Simulation summary

The (10-10) surface of In3Ga4Ge2 [P-62m] (6.3 Å film) was studied in r²SCAN, where its electron work function equals 4.2 eV. a (100)-oriented monoclinic AgSbSe3 surface [C2/m] (6.8 Å film) was studied in PBEsol, where its electron work function equals 5.2 eV. Within HSE06, the (110) surface of FeCo4Al3 [P4/mmm] (4.0 Å film) (remark: doubtful) is found to have an electron work function of 4.3 eV. Within r2SCAN+D4, a (010)-oriented orthorhombic Ba4SbS2 surface [Cmcm] (14.6 Å film) is found to have an electron work function of 2.2 eV. Within r²SCAN, the (10-10) surface of Zr8NO2 [P-3m1] (17.5 Å film) is found to have an electron work function of 3.2 eV. a (110)-oriented cubic Li2CdTl surface [F-43m] (4.8 Å film) was studied in LDA, where its electron work function equals 3.8 eV. a (10-10)-oriented hexagonal Mg6ZnIn2 surface [P-62m] (7.0 Å film) was studied in mBEEF, where its electron work function equals 4.1 eV. A slab cut parallel to the (0001) plane of Rh2Pd3 (about 11 Å thick ({111} on the underlying cubic axes)) was studied in PBEsol+SOC, where its electron work function equals 5.4 eV. Within LDA, a (100)-oriented tetragonal Ta2NbGe2 surface [P4/mbm] (6.8 Å film) is found to have an electron work function of 4.7 eV. A (010) slab of monoclinic FeCr2S4 (iron thiochromite) [C2/m] (7.8 Å film) was studied in SCAN+rVV10 (remark: doubtful), where its electron work function equals 5.2 eV. Within PBEsol, a (010)-oriented monoclinic Sr3Mg2Al4 surface [C2/m] (9.6 Å film) is found to have an electron work function of 3.3 eV. a (100)-oriented orthorhombic RuIr5 surface [Cmmm] (5.7 Å film) was studied in rMS-RPBEl, where its electron work function equals 5.2 eV. a (110)-oriented tetragonal GaSn2Sb surface [I-42d] (9.0 Å film) was studied in r²SCAN, where its electron work function equals 4.2 eV. Within r2SCAN+rVV10, the (10-10) surface of LaScNiP2 [P63mc] (10.4 Å film) is found to have an electron work function of 3.2 eV. Within r²SCAN, a (10-10)-oriented hexagonal HfCuZn surface [P-62m] (17.5 Å film) is found to have an electron work function of 4.0 eV. a (001)-oriented tetragonal TiW2 surface [I4/mmm] (19.0 Å film) was studied in HSE06, where its electron work function equals 4.0 eV. Within MS-B86bl, a slab cut parallel to the (111) plane of VRu3 (about 9 Å thick, with Zn for the outermost Ru) is found to have an electron work function of 4.7 eV. a (100)-oriented tetragonal CaRuNiGa2 surface [I-4m2] (8.3 Å film) was studied in vdW-DF2, where its electron work function equals 3.7 eV. a (110)-oriented tetragonal La5PSe4 surface [I4/mmm] (9.0 Å film) was studied in PBEsol, where its electron work function equals 2.6 eV. a (10-10)-oriented hexagonal CaPt2In surface [P63/mmc] (11.8 Å film) was studied in mBEEF, where its electron work function equals 3.9 eV. Within HSE12s, a (0001)-oriented trigonal Ca2Ag6Zn surface [P-3m1] (12.1 Å film) is found to have an electron work function of 4.0 eV. Within r²SCAN, a (100)-oriented tetragonal Rh3Ga surface [I4/mmm] (5.7 Å film) is found to have an electron work function of 4.9 eV. Within LDA, the (001) surface of NbMo2 [I4/mmm] (14.3 Å film) is found to have an electron work function of 4.2 eV. Within r2SCAN+SOC, a (11-20)-oriented rhombohedral BaRh2Zn surface [R3m] (10.9 Å film) is found to have an electron work function of 3.2 eV.